{"compound": "CdSb(001) slab", "space_group": "Pbca", "system": "d_slab = 13.1 Å", "method": "r²SCAN", "remark": "doubtful: it includes the strain energy of another functional's geometry", "surface formation energy [J/m²]": 0.32}
{"compound": "hcp Al", "space_group": "P63/mmc", "system": "(10-10) surface, 7.4 Å film", "method": "GGA-PBE", "surface formation energy [J/m²]": 0.81, "experimental value": "Al (Fm-3m): mean surface energy 0.98 J/m² (crystal-vapor)"}
{"compound": "SrMgScCd", "space_group": "P4mm", "system": "(110) surface, 5.2 Å film", "method": "DFT-LDA", "surface formation energy [J/m²]": 0.81}
{"compound": "ZnPbO₂(010) slab", "space_group": "P2₁/m", "system": "d_slab = 5.5 Å", "method": "GGA-PBEsol", "remark": "doubtful: the reference from which the result counts may be unsound", "surface formation energy [J/m²]": 0.41}
{"compound": "HfSiO₄(110) slab", "space_group": "F4̄3m", "system": "d_slab = 5.8 Å", "method": "MACE-MPA-0+D3(BJ) (machine-learned potential)", "surface formation energy [J/m²]": 0.49}
{"compound": "WGeSi", "space_group": "P4/nmm", "system": "(100) surface, 9.8 Å film", "method": "GGA-PBE", "remark": "doubtful: it includes the strain energy of another functional's geometry", "surface formation energy [J/m²]": 2.21}
{"compound": "hexagonal close-packed Rh(112̄0) slab", "system": "d_slab = 5.5 Å", "method": "PET-MAD-S 1.6 (machine-learned potential)", "surface formation energy [J/m²]": 2.71}
{"compound": "Al₂S₃(101̄0) slab", "space_group": "R3̄c", "system": "d_slab = 5.2 Å", "method": "PW91", "remark": "doubtful: it includes the strain energy of another functional's geometry", "surface formation energy [J/m²]": 0.21}
{"compound": "B20-type MnGe(001) slab", "system": "d_slab = 7.0 Å", "method": "GGA-PBEsol", "surface formation energy [J/m²]": 1.64}
{"compound": "orthorhombic Sr₂Si(010) slab", "space_group": "Pnma", "system": "d_slab = 7.7 Å", "method": "PET-OMAD-S (machine-learned potential)", "surface formation energy [J/m²]": 0.61}
{"compound": "B1 LiCl(001) slab", "system": "d_slab = 12.7 Å", "method": "GGA-PBE", "remark": "doubtful: it includes the strain energy of another functional's geometry", "surface formation energy [J/m²]": 0.10}
{"compound": "L12 La3In", "space_group": "Pm-3m", "system": "(111) surface, 14.7 Å film", "method": "PET-OMat-S (machine-learned potential)", "surface formation energy [J/m²]": 0.60}
{"compound": "ZnCu₄(110) slab", "space_group": "I4/m", "system": "d_slab = 8.2 Å", "method": "PET-MAD-S 1.6 (machine-learned potential)", "surface formation energy [J/m²]": 1.92}
{"compound": "Si₂CGe(100) slab", "space_group": "Pmn2₁", "system": "d_slab = 3.4 Å", "method": "WC", "remark": "doubtful: it includes the strain energy of another functional's geometry", "surface formation energy [J/m²]": 1.03}
{"compound": "rutile MgF2", "space_group": "P42/mnm", "system": "(100) surface, 9.4 Å film", "method": "GGA-PBE", "surface formation energy [J/m²]": 0.67}
{"compound": "MoFeSi₂(001) slab", "space_group": "P2₁", "system": "d_slab = 9.4 Å", "method": "PET-OMat-S (machine-learned potential)", "surface formation energy [J/m²]": 2.37}